NbMgLaSrO<sub>6</sub> in No. 7 was studied in r2SCAN, where its computed bandgap energy equals 4.07 eV. Within DD-r2SCANH with spin-orbit coupling, NbTlB<sub>2</sub>O<sub>6</sub> in No. 33 is found to have a computed bandgap energy of 5.83 eV. Within r2SCAN, Rh<sub>2</sub>Th<sub>5</sub> in No. 15 is found to have a computed bandgap energy of 0.00 eV. PbSe<sub>2</sub> in No. 227 (start: HSE06) was studied in GW (G0W0 from HSE06), where its computed bandgap energy equals 0.31 eV. Experimentally, InSe (phase not stated) has a band gap of 1.2 eV (approximate). InSe in I4/mmm was studied in QSGW, where its computed bandgap energy equals 0.29 eV. Au<sub>3</sub>Lu<sub>3</sub>Sb<sub>4</sub> in No. 220 was studied in HSE06, where its computed bandgap energy equals 0.98 eV. Experiment gives ZnTe0.5S0.5 (alloy) a band gap of 2.36 eV. Within HSE06, ordered ZnTe<sub>0.5</sub>S<sub>0.5</sub> in No. 8 is found to have a computed bandgap energy of 2.16 eV. Within r2SCAN, AlCo<sub>4</sub>Fe in No. 12 is found to have a computed bandgap energy of 0.00 eV. Within r2SCAN, HgNiLa in No. 63 is found to have a computed bandgap energy of 0.00 eV. ScYSrTe<sub>4</sub> in No. 62 was studied in an optimally tuned hybrid with spin-orbit coupling, where its computed bandgap energy equals 1.45 eV. TlCsTe<sub>5</sub> in No. 63 was studied in HSE06, where its computed bandgap energy equals 0.70 eV. Gd3ONSe2 in C2/m was studied in HSE06, where its computed bandgap energy equals 2.77 eV.